Computed values

Compound; Space group; Method; Calculated minimum direct band gap [eV]
Ag2HgSI2; Cmc21; DFT-HSE06; 2.371